Calculated properties

According to DFT-LDA, S-In-In-Se-Se-In-In-S (bottom to top) In2SSe bilayer of GaSe-type layers in AbbA BccB stacking (anion positions in capital letters, lowest atomic plane first) (remark: not checked against measurements) has an interlayer spacing between the facing atomic planes of 2.900 Å, an electrostatic potential step (vacuum above minus below) of -21.5 mV, an interlayer shear mode of rigid layers of 14.5 cm-1, an interlayer breathing mode of rigid layers of 26.2 cm-1 and a mean electrostatic potential at the upper layer's atoms minus the lower's of -21.6 mV.
At the transition-state theory with Eckart tunneling on ωB97M-V//ωB97X-D3(BJ) level, the bimolecular gas-phase exchange HfH2(CH3O)2 + AlH3 → HfH3(CH3O) + AlH2(CH3O) (remark: not checked against measurements; in ωB97M-V at 300 °C it's limited by the products' separation, so only an upper bound; overstated, as the saddle lies below the reactants; the pair may be trapped as a complex) shows a log10 of the reaction probability per collision (100 °C, high-pressure limit) of -9.2, a log10 of the reaction probability per collision (200 °C, high-pressure limit) of -7.2, a log10 of the reaction probability per collision (300 °C, high-pressure limit) of -5.8 and a log10 of the reaction probability per collision (400 °C, high-pressure limit) of -4.9.
According to r2SCAN on r2SCAN+rVV10 geometries, intact adsorbed Pt(MeCp)Me3 on non-crystalline Al2O3 carrying 7.2 OH per nm² of surface (θ = 0.90 nm⁻²) (remark: one small patch, and a learned potential made the glass; the surface is metastable, as it has a lower form) has a shift of the vacuum level by the adsorbate (relative to the adsorbate-free surface) of 0.06 eV.
According to r2SCAN meta-GGA, a vacant O site with SH introduced, near the interface of amorphous SiO2 on amorphous InGaZnO4 (at a depth of 1.3 Å in amorphous InGaZnO4 from interface 1) (remark: one site in one model; a metastable level in HSE06; the glass itself may hold the carrier; the passivant doesn't stay bonded at the defect; includes a wider rearrangement of the stack; the same calculation in HSE06 missed its lab check) has a transition level above valence band of amorphous InGaZnO4 (+3/+2) of 1.45 eV and a transition level above valence band of amorphous InGaZnO4 (+2/+1) of 0.13 eV.
At the RPBE on r2SCAN geometries level, dissolved Sc in TiSi in Pnma (rich limits set by the pure elements or spontaneous vacancies, ignoring other compounds) (remark: the same calculation in r2SCAN missed its lab check) shows an equilibrium activation energy of diffusion by Ti vacancies, from its most stable site (Ti-rich) of 6.07 eV and an equilibrium activation energy of diffusion by Ti vacancies, from its most stable site (Si-rich) of 4.59 eV.
According to rev-vdW-DF2, the band of the twist of CH2 bonded to C and Ga (mixed with the rock of CH3 bonded to C; the higher in wavenumber of 2 such; one mode per cell) at the reacting site after the step O-H* + GaEt3 → O-GaEt2* + C2H6 on hydroxylated m-HfO2(-111) with 2.3 terminal and 2.3 bridging OH groups per nm² (A_cell = 1.3 nm²) (remark: not checked against measurements; the product may have lower forms) has an infrared intensity (per cell, field normal to the surface) of 0.3 km/mol.
At the r2SCAN with half a core hole level, an O atom (neighbours Ga at 2.00 Å (which has 4 O), In at 2.15 Å (5 O), In at 2.24 Å (6 O), In at 2.39 Å (6 O); 2.19 Å from the defect) at an O vacancy (charge +2; the missing O was bonded to 1 In and 3 Ga; nearest metals Ga at 2.2 Å, Ga at 2.3 Å, Ga at 2.3 Å, In at 2.7 Å and Ga at 3.0 Å) in a-In-Ga-O (cation ratio In:Ga = 1:1) (spectral broadening 1 eV, measured ZnO peak used as the energy calibration standard) (remark: such values missed their lab check; a learned potential made the glass) shows an onset of the O K-edge absorption (where the cross-section reaches 0.25 Mb) of 531.45 eV, a centroid of the O K-edge absorption (over 528 to 548 eV) of 538.59 eV, a peak energy of the O K-edge absorption (1st of 3 peaks) of 533.1 eV, a peak energy of the O K-edge absorption (2nd of 3 peaks) of 535.9 eV and a peak energy of the O K-edge absorption (3rd of 3 peaks) of 540.1 eV.
At the r2SCAN meta-GGA level, HfO2, tetragonal, S.G. P42/nmc, cation sites 6.25% Ca and 12.5% Nb (zero external stress, random alloy modelled by one Hf26Nb4Ca2O64 SQS) (remark: not checked against measurements; the tetragonal cell is distorted, and is tetragonal only on average; the cell is held, and may deform if free) shows a mean optical permittivity of 4.76.
At the LAK on r2SCAN geometries level, a Ga atom (bonded to 4 O at 1.81 to 1.87 Å) (the lower in coupling of 2 such) in a-InGaZnO (In:Ga:Zn = 2:3:1) (pristine structure from quench run 4) (remark: such values missed their lab check; a learned potential made the glass) shows a quadrupole coupling C_Q of ⁷¹Ga of -16.0 MHz.
According to ωB97M-V/C-PCM//B3LYP-D4, the wet-etch step in which HF in water breaks the In-N bond of the InN cluster model InCl2(H2O)-NH2 (microsolvated by 3 extra waters, 1 mol/L etchant, metal binds the entering ligand first) (remark: this method missed its lab check; includes the metal's uptake of water; the metal may hold too few waters) has a Gibbs energy of the product complex relative to the separated reactants (25 °C) of -32.6 kJ/mol.
According to HSE06 hybrid DFT, Sc on Hf's site next to Y on Hf's site in HfZrO4 in Pc (polar orthorhombic phase, Hf and Zr in alternate (001) planes, charge -1, spin 1/2, about C1 symmetry, nucleus: Zr with 7 O at 2.04 to 2.24 Å, 2.14 Å from the atom with the most spin) (remark: this charge is never the stable one; the isotropic part lacks core polarization) has an axial ⁹¹Zr hyperfine coupling b (A∥ = a + 2b) of 0.36 MHz.
According to optB88-vdW//rev-vdW-DF2, the reaction Zn(C2H5)(acac)* → Zn(C2H5)* + acac* on Co(0001) (acac: acetylacetonate) (remark: this method puts whole depositions too far uphill; a bond is so stretched that an adsorbate may be little more than its pieces) has a reaction energy (each species adsorbed separately) of -0.47 eV.
According to HSE06 hybrid DFT, an N-vacancy–2F complex near the interface of a Si2N2O overlayer on Si(001) (in the silicon, 0.2 Å away from interface 1) (remark: one site in one model) has a net spin moment (charge state +3) of 0.00 μB.
According to rev-vdW-DF2//r2SCAN+rVV10, the etch step (*N)(*O)2Si(NH2) + HF(g) + NH3(g) → (*N)(*O)SiF(NH2) + *OH + NH3(g) (HF breaking the Si-O back bond, with NH3 as the proton's relay) on Si2N2O (amorphous, surface groups per nm²: 1.7 NH2, 3.4 OH, 3.4 NH) (attack on the 1.63 Å bond of the Si with pre-reaction bonds to O (1.63, 1.64 Å) and N (1.71, 1.72 Å), in a cell of 1.18 nm²) (remark: r2SCAN+rVV10 missed its lab check on barriers; a higher saddle may lie on the way; a proton is already shared or passed in the adsorbed state; its edge-sharing tetrahedra may be unusually reactive; one patch of a glass that a learned potential made; one site of one small amorphous model; other bonds change too; the saddle covers only a later part of the step; the surface is metastable, as it has a lower form) has an activation barrier (from the adsorbed state) of 1.17 eV.
According to r2SCAN+rVV10, an N atom (in a molecule with no bond to the surface; bonded to H, C and N; donating an H bond to O) of intact adsorbed 1,2,4-triazole on trimethylsilylated α-cristobalite SiO2(101) (2.4 OSiMe3/nm², 2.4 OH/nm²) (θ = 0.61 nm⁻²) (remark: one of several forms of this termination) has a bond length N-H of 1.02 Å, a bond length N-C of 1.34 Å, a bond length N-N of 1.35 Å, a hydrogen-bond length from H to its acceptor (donated to O) of 1.81 Å and a height above the adsorbate-free surface's top heavy atom of -1.3 Å.
According to r2SCAN meta-GGA, B on C's site next to B on C's site in 4H-SiC in P63mc (4H polytype, charge 0, on the C site with 4 Si at 1.89 Å, atom: B with 4 Si at 1.93 to 2.05 Å, part of the defect) has a Bader charge of B (ground state) of -2.13 e.
At the r2SCAN+rVV10 level, the ligand transfer Cl* + Sn(acac)2 → acac* + SnCl(acac), which hands acac to a top Ni atom (originally bonded to 5 Cl) on NiCl2(10-14) (A = 1.44 nm² per surface cell) (remark: this method missed its lab check on barriers; a higher saddle may lie on the way; a lower path may exist; crowded by its periodic images; no saddle was found; the barrier may be largely the molecule's release from another site) shows an overall barrier (largest rise from any state to a later one, desorption included) of 1.25 eV.
According to PBE0-D3(BJ)//ωB97X-D3(BJ), the gas-phase protolysis Ni(Me-amd)2 + HI → Ni(Me-amd)I + HMe-amd (HMe-amd: N,N'-dimethylacetamidine, Me-amd: N,N'-dimethylacetamidinate) (remark: the same calculation in ωB97M-V missed its lab check on activation energies; spin-contaminated) has a transition-state enthalpy at 298 K (relative to the separated reactants, singlet path, step 2 of 2) of -95.6 kJ/mol.
At the r2SCAN ΔSCF on r2SCAN+rVV10 geometries level, a C atom (bonded to H and 2 C, and to 2 W of the surface; C-C 1.45 to 1.47 Å, C-surface W 2.37 to 2.52 Å) of intact adsorbed benzotriazole on clean (110) surface of tungsten (θ = 0.88 nm⁻²) (remark: its lab check passed, but had no case like this) shows a core-level C 1s binding energy (from the Fermi level, calibrated to one measured line) of 284.92 eV.
At the DFT-LDA level, polar Pca2₁ HfO2 containing Sr on 6.25% of cation sites together with compensating O-site vacancies on 3.12% of O sites (polar-phase (111) in-plane lattice, ε∥ = +2%, this phase in its lowest-energy epitaxial orientation, single quasirandom Hf30Sr2O62 supercell) (remark: not checked against measurements; the best-oriented polar phase is strongly distorted) shows a shortest edge of the pseudocubic cell of 5.025 Å, a middle edge of the pseudocubic cell of 5.090 Å and a longest edge of the pseudocubic cell of 5.196 Å.
At the CCSD(T)//ωB97X-D3(BJ) level, Fe(CO)3(PH3) → Fe(CO)2(PH3) + CO (gas phase) (remark: not checked against measurements; some of this molecule's thresholds have a large triples correction; a ground state's spin is unsure; spin-contaminated) shows a bond dissociation energy at 0 K of 1.65 eV.
At the r2SCAN with semicore states level, a Ga atom (bonded to 4 O at 1.83 to 1.88 Å) in a-InGaZnO (In:Ga:Zn = 1:2:1) (pristine structure from quench run 5) (remark: such values missed their lab check; a learned potential made the glass) shows a quadrupole coupling C_Q of ⁷¹Ga of 18.7 MHz.
At the ωB97M-V/SMD//B3LYP-D4 level, the first-order saddle point for OH⁻-induced cleavage of the Ga-N bond of GaF2(H2O)-NHGa(OH)2(H2O) (GaN cluster), in water (3 further explicit waters, etchant at 1 mol/L, hydrolysis; at this point: Ga-N breaks) shows a Ga-N Wiberg bond order (bond to the leaving group) of 0.11, an intrinsic atomic orbital charge on the central Ga of 1.41 e and an intrinsic atomic orbital charge on the leaving N of -0.99 e.
According to LAK on r2SCAN geometries, an O atom (bonded to 2 Ga and 1 Zn; 2.55 Å from the defect) at an O vacancy (charge 0; the missing O was bonded to 2 Ga and 1 Zn; nearest metals Ga at 1.2 Å, Ga at 1.6 Å, Zn at 2.5 Å, Ga at 3.1 Å and Ga at 3.3 Å) in amorphous Ga-Zn oxide (Ga:Zn = 5:1) (remark: such values missed their lab check; a learned potential made the glass) has a quadrupole coupling C_Q of ¹⁷O of 4.60 MHz.